compound & space group & method & remark & mixing enthalpy with respect to P4/mmm Ti3MoNi2 and P4/mmm Ti3ReNi2 [meV atom⁻¹] \\
\hline
Ti6ReMoNi4 & No. 139 & DFT-HSE06 & doubtful: the cell and its end members may not have kept one structure & -8.137 \\